* thermal Ru ALD on Ru(0001) using Ru(C6H6)(chd) followed by HCHO, doses: 10 Pa for 2 s then 100 Pa for 10 s, with 5 s purges, chd: 1,3-cyclohexadiene: a mean-field microkinetic model on r²SCAN+rVV10//rev-vdW-DF2 (worse than guessing on published processes) (remark: this model missed its lab check; the model has no sink for the precursor's carbon, so any that stays limits growth; self-limited growth, with solid C favoured; may be a numerical spike; growth that counts as self-limited may still rise with the dose) net Ru growth per cycle (200 °C) 6.8 atoms/nm²